| crystal | symmetry | theory | density [g/cm³] | energy above competing phases [meV/atom] | cohesive energy [eV/atom] | states at Fermi level [per eV per atom] |
|---|---|---|---|---|---|---|
| Mn3Co2 | R-3m | r2SCAN | 7.61 | 85 | 3.95 | 0.71 |